rev-vdW-DF2//r²SCAN+rVV10 predicts that the reaction 1/2 I2(g) → I(surface) on initially bare Rh(100), after adsorbing 13.9 I per nm² (1.15 nm² cell) (remark: r2SCAN+rVV10 missed its lab check; a rebuilt layer, which a real surface needn't reach; r2SCAN+rVV10's magnetism here may be an artefact) has a mean reaction energy between zero coverage and this coverage of -1.26 eV and an average reaction energy from 10.5 per nm² to this coverage of -0.33 eV. LAK on r²SCAN geometries gives an O atom (bonded to 1 Ga and 3 Zn; 3.48 Å from the defect) at an O vacancy holding one H (charge -1; as H on metal; the missing O was bonded to 4 Zn; nearest metals Zn at 1.6 Å, Zn at 1.8 Å, Zn at 1.8 Å, Zn at 2.3 Å and Zn at 3.1 Å) in In-Ga-Zn oxide (amorphous, 1:3:6 metal atomic ratio) (remark: such values missed their lab check; a learned potential made the glass; metals trap two of the electrons, and in HSE06 such forms are almost never as stable as charge +1; the sign means little, as η is near 1) a ¹⁷O QCC (C_Q) of 1.64 MHz. PBEsol ΔSCF on r²SCAN+rVV10 geometries gives a surface Ti atom (bonded to H and 5 N; 0.1 Å above the adsorbate-free surface's top heavy atom) beside reacted HI (split into I (on Ti) and H (on Ti)) on clean TiN(100) (θ = 0.86 nm⁻²) (remark: its lab check passed, but had no case like this; its calibration, in a metal, may not carry over; other products may be lower) a binding energy of the Ti 2p3/2 photoemission line (zero at the Fermi level, calibrated using one measured line) of 454.88 eV. harmonic transition-state theory on RPBE//rev-vdW-DF2 gives the surface reaction SiH₃CH₃(a) → SiH₂CH₃(a) + H(a) on the Si termination of CoSi₂(111) in the presence of 16.1 preadsorbed Si atoms per nm² (surface cell area 1.12 nm²) (remark: the reactant is unbound in this method, so this means little) a log10 of the forward rate constant in s⁻¹ at 200 °C of 4.4, a log10 of the forward rate constant in s⁻¹ at 300 °C of 5.7 and a log10 of the forward rate constant in s⁻¹ at 400 °C of 6.6. PBEsol ΔSCF on r²SCAN+rVV10 geometries predicts that an O atom (in CH2O; bonded to C, and to 3 Co of the surface) of the adsorbed product of the step OMe* → H2C=O* + H* (earlier: OMe is adsorbed alone) on clean Co(0001) (θ = 1.19 nm⁻²) (remark: the product may have lower forms) has a binding energy of the O 1s photoemission line (zero at the Fermi level, calibrated using one measured line) of 531.54 eV. DFT (r2SCAN) gives a Si vacancy near the SiO₂/relaxed Si₀.₂₅Ge₀.₇₅(001) interface (z = 8.0 Å into Si₀.₂₅Ge₀.₇₅ from interface 1, NN: 3 Ge + 1 Si, E_F = Si₀.₂₅Ge₀.₇₅ VBM, against Si) (remark: one site in one model; includes a wider rearrangement of the stack; not converged with the cell's size; not checked against measurements) an E^f (q = 0) of 3.08 eV, an E^f (q = -1) of 3.08 eV, an E^f (q = -2) of 3.27 eV and an E^f (q = -3) of 3.90 eV. HSE06 on r²SCAN+rVV10 geometries predicts that (In, Lu)-codoped w-AlN with In on 4.17% and Lu on 4.17% of cation sites (0 GPa, one Al₄₄In₂Lu₂N₄₈ quasirandom supercell, spatially uniform +P to −P switching through P6_3/mmc) has a calculated VBM–CBM gap (at the transition state) of 4.0 eV. DFT (r2SCAN) gives an O atom (bonded to 4 Ga; 3.33 Å from the defect) at an O vacancy holding one H (charge -1; as H on metal; the missing O was bonded to 3 Ga; nearest metals Ga at 1.6 Å, Ga at 1.7 Å, Ga at 2.2 Å, Ga at 3.2 Å and Ga at 3.3 Å) in amorphous Ga-Zn oxide (Ga:Zn = 5:1) (remark: such values missed their lab check; a learned potential made the glass; metals trap two of the electrons) a ¹⁷O QCC (C_Q) of -2.37 MHz and an electric field gradient asymmetry parameter of 0.70. LAK on r²SCAN geometries predicts that an O atom (bonded to 3 In and 1 Zn; 2.82 Å from the defect) at an O vacancy holding two H (charge 0; as two H on metals; the missing O was bonded to 4 Zn; nearest metals Zn at 1.9 Å, Zn at 1.9 Å, Zn at 1.9 Å, Zn at 2.2 Å and Ga at 3.5 Å) in In-Ga-Zn oxide (amorphous, 5:1:6 metal atomic ratio) (remark: such values missed their lab check; a learned potential made the glass) has a ¹⁷O QCC (C_Q) of -1.63 MHz. r²SCAN+rVV10 gives Pd_5 on ML 1T-PtSe₂ (energetically preferred flat adsorption geometry) a smallest Pd-Pd separation within the cluster of 2.76 Å, a nearest-neighbour distance to surface Se of 2.42 Å, a net atomic charge summed over the cluster, Bader method of 0.25 e, a net spin magnetisation of the cluster by Hirshfeld partitioning of 0.0 μ_B and an adhesion energy relative to the free cluster frozen in its supported geometry (positive = bound) of 7.87 eV. hybrid DFT (HSE06) gives the complex formed by a substitutional Al impurity at the Zr site and a substitutional Y impurity at the Zr site in monoclinic ZrO₂ [P2₁/c, no. 14] (charge -1, spin 1/2, about C1 symmetry, nucleus: Zr with 7 O at 2.03 to 2.33 Å, 3.72 Å from the atom with the most spin) (remark: this charge is never the stable one; the isotropic part lacks core polarization) an anisotropic component (A∥ − A_iso)/2 of the ⁹¹Zr hyperfine tensor of -1.20 MHz. RPBE on rescaled r²SCAN geometries predicts that B trapped at a vacancy of Ta in Ta4N5 [I4/m] (remark: not checked against measurements) has a log10 of the vacancy concentration per host atom required to trap 50% of the B at 100 °C of -29.3, a log10 of the vacancy concentration per host atom required to trap 50% of the B at 400 °C of -16.4 and a log10 of the vacancy concentration per host atom required to trap 50% of the B at 800 °C of -10.4. RPBE//r²SCAN+rVV10 gives the reaction FeI* + Cl* → Fe vacancy + FeClI(g) at a top Fe atom (originally bonded to 5 Cl) on FeCl₂ (101̄4) (1.50 nm² surface cell) (remark: not checked against measurements; includes a rearrangement of the surface; its electronic state is in doubt; the vacancy's form may be peculiar to r2SCAN+rVV10) an etch product desorption energy of 0.08 eV. DFT (r2SCAN) gives V_O with added F near the a-SiO₂/a-InGaZnO₄ interface (in the amorphous InGaZnO₄, 6.3 Å away from interface 2) (remark: one site in one model; an unsure charge correction; a lower structure may be missing; not checked against measurements) an energy to release F to an interstitial site 5.1 Å into amorphous InGaZnO₄, Fermi level at the VBM of amorphous InGaZnO₄ of 1.54 eV. r²SCAN on r²SCAN+rVV10 geometries gives a C atom (bonded to 3 H and Al; C-Al 1.95 Å) of intact adsorbed AlMe2Cl on clean anatase TiO₂(101) (θ = 0.86 nm⁻²) an atoms-in-molecules (AIM) charge on C in the ground state of -0.70 e, a Bader charge of C with the core hole (hole charge included) of -1.34 e and a gain in QTAIM electron population of the adsorbate due to the core hole (exaggerates the charge transfer) of 0.12. HISS predicts that a substitutional C impurity at the O site in HfZrO₄ [Pc, no. 7] (O site, 2 Hf + 2 Zr neighbours at a mean 2.19 Å, net moment 0 μB at charge +2 and 1 μB at charge +1, metastable form at charge +1) (remark: it has rearranged away from the named sites; one charge is never the lowest (negative U); this method missed its lab check) has a charge-state transition level (2+/+) referenced to the VBM of 5.07 eV and a charge-state transition level (2+/+) under the CBM of 1.42 eV. r²SCAN+rVV10 gives polar o-Hf₀.₅Zr₀.₅O₂ with 12.5% of the cations replaced by Cr and 3.12% of the O sites left vacant as compensation (no applied stress, Hf₁₄Zr₁₄Cr₄O₆₂ quasirandom supercell (one configuration), homogeneous reversal via polar-spacer layer interchange) (remark: this method missed its lab check; real films switch at far lower fields) an intrinsic switching field from the maximum slope of the energy path, forward of 8.4 MV/cm and an ideal coercive field from the steepest point of the switching energy profile, backward of 5.3 MV/cm. r²SCAN+rVV10 predicts that the reaction O-H* + HfCp(NMe2)3 → O-Hf(C5H5)(NMe2)2* + HNMe2 (first ligand exchange) on a-HfO₂ (6.7 OH/nm²) (1.19 nm² supercell) (remark: not checked against measurements; includes a rearrangement of the surface; one patch of a glass that a learned potential made) has an energy change on reactant adsorption (adsorbed minus separated) of -1.66 eV. RPBE//rev-vdW-DF2 gives the reaction SiH3CH3* → CH3* + SiH3* on Si-terminated tetragonal WSi2(112) precovered with 4.8 CH3 per nm² (surface cell area 1.24 nm²) (remark: the surface itself rearranges; the layer rearranges into a higher form than its reference, and a lower one may exist; DFT didn't follow the whole path; further bonds break past the saddle) a reverse reaction barrier with respect to separately adsorbed products of 1.10 eV, an E_TS − E(gas-phase reactant) of 2.96 eV and a change in transition-state energy from the clean surface, with both energies relative to the gas of 1.36 eV. harmonic transition-state theory on r²SCAN+rVV10//rev-vdW-DF2 gives the elementary step Ni(CO)₄* → Ni(CO)₃* + CO* on NiSi(111) (Ni/Si termination) precovered with 5.2 Cl per nm² (surface cell area 1.16 nm²) (remark: the same calculation in rev-vdW-DF2 missed its lab check on clean surfaces' barriers; the barrier may be far too high, as the path may not begin at the reactant's lowest pose; the layer rearranges into a higher form than its reference, and a lower one may exist; the search may have missed a lower arrangement of the layer; the barrier may be far too high, as the top wasn't joined to the reactant; no saddle, as the path falls straight to the products; may be too fast, as any rise to the separated fragments isn't counted) a log₁₀ of the reaction probability per gas-surface collision at 300 °C, without blocking by the layer of -9.2. harmonic transition-state theory on rev-vdW-DF2 predicts that the reaction IrCl(CO)3* + Zn* → Ir(CO)3* + ZnCl* on Ir(111) precovered with 15.5 Zn per nm² (1.03 nm² cell) (remark: this method missed its lab check on clean surfaces' barriers; it may split as it lands; the barrier may be too low, as DFT didn't follow the whole path; DFT didn't follow the whole path; may be too fast, as any rise to the separated fragments isn't counted) has a base-10 logarithm of the per-site forward rate constant in s⁻¹ at 200 °C and unit coverages of 10.7, a base-10 logarithm of the per-site forward rate constant in s⁻¹ at 300 °C and unit coverages of 10.9 and a base-10 logarithm of the per-site forward rate constant in s⁻¹ at 400 °C and unit coverages of 11.1. DFT (r2SCAN) predicts that an O atom (bonded to 4 Zn; 2.64 Å from the defect) at an O vacancy (charge +2; the missing O was bonded to 4 Zn; nearest metals Zn at 1.9 Å, Zn at 2.2 Å, Zn at 2.4 Å, Zn at 2.7 Å and Zn at 2.9 Å) in In-Ga-Zn oxide (amorphous, 1:1:2 metal atomic ratio) (remark: such values missed their lab check; a learned potential made the glass) has a ¹⁷O QCC (C_Q) of -1.76 MHz and an electric field gradient asymmetry parameter of 0.87. HSE06 on r²SCAN geometries predicts that an In atom (neighbours O at 2.10, 2.11, 2.20 and 2.21 Å; H at 1.83 Å; nearest metal Zn at 3.18 Å; 1.83 Å from the defect) at two interstitial H from a split H2 (charge 0; as one H on metal and a hydroxyl; the metals nearest to either H are In at 1.8 Å, Zn at 2.3 Å, Zn at 2.4 Å, In at 2.8 Å and In at 2.8 Å) in amorphous In-Zn oxide (In:Zn = 5:1) (remark: such values missed their lab check, which had only other elements; a learned potential made the glass) has a ¹¹⁵In NQCC (C_Q) of -281 MHz and an electric field gradient asymmetry parameter of 0.19. r²SCAN on HSE06 geometries gives the complex formed by a substitutional Se impurity at the P site and a P monovacancy in InP (charge +1, spin 1/2, about C1 symmetry, nucleus: P with 4 In at 2.55 to 2.56 Å, 2.55 Å from the atom with the most spin) (remark: this charge is never the stable one; the isotropic part lacks core polarization) an isotropic hfcc a(³¹P) of 138 MHz and a ³¹P anisotropic hyperfine coupling constant b (A∥ = a + 2b) of 22.5 MHz.